Simulation summary

formula & system & functional & remark & log10 of the equilibrium fractional coverage by the intact molecule at 250 °C, ignoring reactions \\
\hline
amorphous Al2O3 with 7.2 OH per nm² & H2 adsorbed on a full inhibitor layer of methanethiol (bound by MeSH + OH* → CH3S* + H2O; 4.5 per nm²), 1.11 nm² cell, gas at 10 Pa & transition-state theory on optB88-vdW//r2SCAN+rVV10 & r2SCAN+rVV10 missed its lab check on layers' densities and losses; one patch of a glass that a learned potential made; the slab has a lower form & -7.3 \\
bare TiN(100) & (2,4-dimethylpentadienyl)(ethylcyclopentadienyl)ruthenium adsorbed on a full inhibitor layer of butanal (bound by butanal → C4H7O* + ½ H2; 5.6 per nm²), less one molecule per cell,, 1.78 nm² cell, gas at 10 Pa & transition-state theory on rev-vdW-DF2//r2SCAN+rVV10 & not checked against measurements; with estimated vibrations & -10.3 \\
bare tungsten(110) & tetrakis(ethylmethylamido)hafnium adsorbed on a full inhibitor layer of bis(dimethylamino)dimethylsilane (bound by SiMe2(NMe2)2 → SiC4H12N* + C2H6N*; 1.3 per nm²), less one molecule per cell,, cell footprint 1.48 nm², gas pressure set to 10 Pa & transition-state theory on rev-vdW-DF2//r2SCAN+rVV10 & not checked against measurements; with estimated vibrations & -2.4 \\
native copper oxide modeled as Cu2O(100) with 5.6 bridging OH nm⁻² & (dimethylamino)trimethylsilane adsorbed, cell footprint 1.43 nm², gas pressure set to 10 Pa & transition-state theory on HSE06-D3(BJ)//r2SCAN+rVV10 & not checked against measurements & -4.1 \\